First-principles data

At the HSE06 level, Cd2GeP4Si in I-4 (remark: doubtful: it includes the strain energy of another functional's geometry) shows an energy relative to the composition-weighted average of CdGeP2 and CdSiP2 in their I-42d forms of -0.161 meV/atom.